PBEsol run on Si: silicon with 4 Si added, in charge state +2, structure aa3b36 finished: E − E_initial = -0.55 eV
PBEsol run on HfO2: monoclinic HfO2 with 1 Ag, 1 C, 1 O and 1 H added, in charge state +2, structure 53a1da finished: E − E_initial = -6.25 eV